DFT results

Zn4AlGa3P4O4 (space group P1) by MACE-MPA-0 (machine-learned potential) → K$_{0}$ 95 GPa
rhombohedral Hf1 Hg1 O3 (space group #167) by vdW-DF2 → K$_{0}$ 159 GPa
Ba2NiGe (space group R3m) by DFT-PBEsol → K$_{0}$ 16 GPa
RbAlBr3Cl3 (space group P1) by MACE-MPA-0 (machine-learned potential) → K$_{0}$ 7 GPa
trigonal Ge1 In1 O3 (space group #162) by MACE-MPA-0 (machine-learned potential) → K$_{0}$ 99 GPa
Cd2HgZnSe4 (space group P-4m2) by DFT-PBEsol → K$_{0}$ 55 GPa
monoclinic Pb1 S1 Sn1 Te1 (space group #11) by DFT-PBEsol → K$_{0}$ 49 GPa
tetragonal Ag1 Pt3 Ru2 (space group #123) by MACE-MPA-0 (machine-learned potential) → K$_{0}$ 215 GPa
cubic Ag1 Pd6 Pt1 (space group #225) by DFT-PBEsol → K$_{0}$ 204 GPa
tetragonal Cs1 Li2 Rb1 S2 (space group #99) by PET-MAD-S 1.6 (machine-learned potential) → K$_{0}$ 22 GPa
orthorhombic Ga1 Mg1 Ru1 (space group #47) by DFT-PBEsol → K$_{0}$ 108 GPa
hexagonal C6 Mo1 Nb1 W4 (space group #187) by PET-OMat-S (machine-learned potential) → K$_{0}$ 351 GPa
tetragonal Co4 Cu1 Nb3 (space group #139) by DFT-PBEsol → K$_{0}$ 229 GPa
CdInPSe (space group R3m) by DFT (LDA) → K$_{0}$ 65 GPa
Y3RuZn2 (space group P4/mmm) by SevenNet-l3i5 (machine-learned potential) → K$_{0}$ 84 GPa
Al (space group Fm-3m) by DFT-PBEsol → K$_{0}$ 82 GPa [experiment: bulk modulus = 75 GPa (pure, soft)]